First-principles data

compound & symmetry & case & functional & average DOS within approximately ±0.2 eV of the Fermi level [states/eV per atom] \\
\hline
MgNi4Ga3 & R-3m & at 8 GPa & SCAN+rVV10 & 0.422 \\
rutile NbO$_2$ & - & - & DFT (PBEsol) & 0.504 \\